The vacancy–Ga complex (VO–GaHf) in HfZrO4 [No. 7] (polar orthorhombic phase, Hf and Zr in alternate (001) planes, charge -2, spin 1/2, on the O site with 2 Hf and 1 Zr at a mean 2.11 Å, about C1 symmetry, nucleus: Zr with 7 O at 2.04 to 2.25 Å, 3.52 Å from the atom with the most spin) was studied in HSE (remark: hardly checked against measurements for such a metal; the orbital term is left out, and may be large; the isotropic part lacks core polarization), where its axial ⁹¹Zr hyperfine coupling b (A∥ = a + 2b) equals -0.80 MHz. The N–Al complex (NO–AlZr) in baddeleyite (ZrO2) (charge +1, spin 1/2, on the O site with 3 Zr at a mean 2.09 Å, about C1 symmetry, nucleus: Zr with 7 O at 2.01 to 2.36 Å, 3.28 Å from the atom with the most spin) was studied in r2SCAN on HSE06 geometries (remark: this charge is never the stable one; the isotropic part lacks core polarization; in a test radical the isotropic part was over 25% off the all-electron value), where its axial ⁹¹Zr hyperfine coupling b (A∥ = a + 2b) equals -1.94 MHz. Within PBEsol on HSE06 geometries, the Zr–Hf complex (ZrSi–HfSi) in quartz (SiO2) [No. 154] (charge -1, spin 1/2, about C1 symmetry, nucleus: Zr with 4 O at 1.97 to 2.00 Å, part of the defect and with the most spin) (remark: hardly checked against measurements for such a metal; a lower, rearranged state exists; the orbital term is left out, and may be large; the isotropic part lacks core polarization) is found to have an axial ⁹¹Zr hyperfine coupling b (A∥ = a + 2b) of -13.5 MHz. Within r2SCAN on HSE06 geometries, the Zr–F complex (ZrHf–FO) in ferroelectric orthorhombic HfO2 (charge 0, spin 1/2, on the O site with 3 Hf at a mean 2.10 Å, about C1 symmetry, nucleus: Zr with 6 O at 2.10 to 2.38 Å and 1 F at 2.21 Å, part of the defect and with the most spin) (remark: hardly checked against measurements for such a metal; the electron may be partly the host's own; the orbital term is left out, and may be large; the isotropic part lacks core polarization; in a test radical the isotropic part was over 25% off the all-electron value) is found to have an axial ⁹¹Zr hyperfine coupling b (A∥ = a + 2b) of -12.2 MHz. Within HSE, a substitutional F impurity at the O site (FO) in ZrSiO4 [No. 141] (charge 0, spin 1/2, about Cs symmetry, nucleus: Zr with 7 O at 2.12 to 2.34 Å, with the most spin) (remark: hardly checked against measurements for such a metal; this charge is never the stable one; the orbital term is left out, and may be large; the isotropic part lacks core polarization) is found to have an axial ⁹¹Zr hyperfine coupling b (A∥ = a + 2b) of 23.1 MHz. Within r2SCAN on HSE06 geometries, C on N's site next to Zr on Al's site in wurtzite AlN [P63mc] (charge -1, spin 1/2, about Cs symmetry, nucleus: Zr with 4 N at 2.09 to 2.78 Å and 1 C at 2.14 Å, part of the defect and with the most spin) (remark: hardly checked against measurements for such a metal; the orbital term is left out, and may be large; the isotropic part lacks core polarization; in a test radical the isotropic part was over 25% off the all-electron value) is found to have an axial ⁹¹Zr hyperfine coupling b (A∥ = a + 2b) of -11.2 MHz.